Simulation summary

Si(CH3)2 adsorbed on Ir(111) by rev-vdW-DF2 (remark: this method missed its lab check) => formation energy (against CH4(g), SiH4(g) and H2(g)) -1.47 eV
MoHCp2 adsorbed on Mo(321) by optB88-vdW//rev-vdW-DF2 (remark: the same calculation in rev-vdW-DF2 missed its lab check; some starts fell apart, so it may be short-lived) => formation energy (against Mo(s), CH4(g) and H2(g)) 7.21 eV
CH3CHC/Ru(0001) adsorption system by rev-vdW-DF2 (remark: this method missed its lab check) => formation energy (against CH4(g) and H2(g)) 1.75 eV
fluorine substituting for oxygen in amorphous gallium zinc oxide with Ga:Zn = 1:1, for EF at the conduction band minimum and ½F2 and ½O2 reservoirs, at the oxygen site formerly bound to gallium at 1.84 and 1.86 Å and zinc at 1.94 Å by HSE06 (relaxed in HSE06) (remark: a learned potential made the glass; not checked against measurements; one site in one model) => formation energy (charge +1) 0.07 eV, formation energy (charge -1) 0.75 eV
AlHCl on Al/Ni-terminated NiAl(110) by rev-vdW-DF2 (remark: this method missed its lab check) => formation energy (against Al(s) and HCl(g)) -2.08 eV
SiBr/C54-TiSi2(131) (Si/Ti-terminated, axis convention a < b < c) by optB88-vdW//rev-vdW-DF2 (remark: the same calculation in rev-vdW-DF2 missed its lab check; some starts fell apart, so it may be short-lived) => formation energy (against SiH4(g), HBr(g) and H2(g)) -1.51 eV
Co(CH3C(O)CHC(CH2)O)(acac)2 adsorbed on Co/Si-terminated CoSi(100), acac: acetylacetonate by RPBE//rev-vdW-DF2 (remark: the same calculation in rev-vdW-DF2 missed its lab check) => formation energy (against Co(s), CH4(g), H2O(g) and H2(g)) 19.90 eV
Al(CH3)3F adsorbed on the (100) facet of RuAl with Al as the terminating layer by rev-vdW-DF2 (remark: this method missed its lab check) => formation energy (against Al(s), CH4(g), HF(g) and H2(g)) -1.71 eV
one added water molecule (whole or as two hydroxyls) in amorphous In-Ga-Zn oxide (In:Ga:Zn = 4:2:3), at a site beside a void where it rests at charge 0 as two hydroxyls, with O bonded to Zn at 1.93 Å, Ga at 1.96 Å, and O bonded to Ga at 1.92 Å, Zn at 1.97 Å, In at 2.44 Å, Fermi level at the conduction band minimum, against water vapour by r²SCAN (remark: a learned potential made the glass; not checked against measurements, and a related check on crystals missed; without dispersion; one site in one model) => formation energy (charge 0) -1.22 eV
vacant surface lattice site on (331)-oriented fcc Rh, without surface reconstruction by GGA-PBEsol (remark: not checked against measurements) => formation energy (against the bulk) 0.62 eV
Mo* on O-precovered, Si-terminated tetragonal MoSi2(112) (14.5 O/nm²), simulation cell of 1.24 nm² in the surface plane by optB88-vdW//rev-vdW-DF2 (remark: the same calculation in rev-vdW-DF2 missed its lab check on clean surfaces; the surface itself rearranges; the layer rearranges into a higher form than its reference, and a lower one may exist; the layer has a lower arrangement that the search missed; may include a further rebuilding of the surface) => formation energy (against Mo(s)) 0.62 eV, change in adsorption energy from the clean surface (positive if weaker) -0.09 eV
SiCl2I on Ni-terminated δ-Ni2Si(100), axes b < a < c by RPBE//rev-vdW-DF2 (remark: the same calculation in rev-vdW-DF2 missed its lab check; a bond is so stretched that an adsorbate may be little more than its pieces; some starts fell apart, so it may be short-lived) => formation energy (against HCl(g), SiH4(g), HI(g) and H2(g)) -3.10 eV